compound	case	method	remark	⟨d⟩ of the stretching bonds [Å]	bond-projected interatomic force constant in Cartesian coordinates [eV/Å²]	participation of the named motion in the band [%]
a-SiO₂ surface at a coverage of 4.1 OH/nm²	band of the symmetric N-C stretch of CH3 bonded to N (2 modes per cell) at the reacting site before the step O-H* + O-Hf(C5H5)(NMe2)2* → (O)2Hf(C5H5)(NMe2)* + HNMe2 (earlier: HfCp(NMe2)3 binds at O-H and loses NMe2 as HNMe2), supercell cross-section 1.5 nm²	r2SCAN+rVV10	one small patch, and a learned potential made the glass	1.461	18.9	67